Calculated properties

[LDA] VTi₃CN (space group #44) (remark: doubtful: it includes the strain energy of another functional's geometry): enthalpy of formation = -1.04 eV atom⁻¹
[SevenNet-l3i5 (machine-learned potential)] SnNiSb (space group #31) (remark: doubtful: it relaxed to a cell whose proportions differ from the given one's by over 8%): enthalpy of formation = -0.18 eV atom⁻¹
[SevenNet-l3i5 (machine-learned potential)] Sr₂SbAs₅ (space group #8): enthalpy of formation = -0.55 eV atom⁻¹
[r2SCAN] ZnNa₄Sb₂ (space group #166): enthalpy of formation = -0.48 eV atom⁻¹
[r2SCAN] η-Hf₃N₂: enthalpy of formation = -1.61 eV atom⁻¹
[WC] Cs₂SeN₂ (space group #166): enthalpy of formation = -0.65 eV atom⁻¹
[r2SCAN] Cu₂ScYO₂Se₂ (space group #99): enthalpy of formation = -2.10 eV atom⁻¹
[HSE06] AgB (space group #164) (remark: doubtful: it includes the strain energy of another functional's geometry): enthalpy of formation = 0.52 eV atom⁻¹
[LDA+SOC] Li₃NaCl₂I₂ (space group #5) (remark: doubtful: it includes the strain energy of another functional's geometry): enthalpy of formation = -1.69 eV atom⁻¹
[rev-vdW-DF2] Ni2CuSi (space group I4/mmm): enthalpy of formation = -0.34 eV atom⁻¹
[WC] BaS₂ (space group #71): enthalpy of formation = -1.60 eV atom⁻¹
[MACE-MPA-0 (machine-learned potential)] Nb6CN2 (space group P-31m): enthalpy of formation = -0.73 eV atom⁻¹
[LDA] CaSiF₆ (space group #225): enthalpy of formation = -3.76 eV atom⁻¹ [measured: CaSiF6 (tetragonal): formation enthalpy = -2824 kJ/mol (298.15 K)]
[r2SCAN] Al₃NiAg₂ (space group #123): enthalpy of formation = -0.22 eV atom⁻¹
[HSE06] PtGeSTe (space group C2/m): enthalpy of formation = -0.15 eV atom⁻¹
[r2SCAN] HfSrP₂O₈ (space group #147): enthalpy of formation = -3.14 eV atom⁻¹
[r2SCAN] Bi₄LuYLi₆ (space group #12): enthalpy of formation = -0.78 eV atom⁻¹
[PET-OMat-S (machine-learned potential)] AgPdSr₂P₂ (space group #187): enthalpy of formation = -0.87 eV atom⁻¹
[PET-OMAD-S (machine-learned potential)] AlB4P4Sb (space group I-4): enthalpy of formation = -0.20 eV atom⁻¹
[LDA] ZrSnS2Se2 (space group Pm) (remark: doubtful: it includes the strain energy of another functional's geometry): enthalpy of formation = -0.90 eV atom⁻¹
[PET-OMat-S+D3(BJ) (machine-learned potential)] Ga2IClBr4 (space group P1): enthalpy of formation = -1.03 eV atom⁻¹
[MACE-MPA-0 (machine-learned potential)] AlReB₄ (space group #191): enthalpy of formation = -0.04 eV atom⁻¹
[PBEsol] Tl₂KRbBrCl₃ (space group #6): enthalpy of formation = -1.45 eV atom⁻¹
[r2SCAN] Zn₃Mg₂S₂Te₃ (space group #44): enthalpy of formation = -0.88 eV atom⁻¹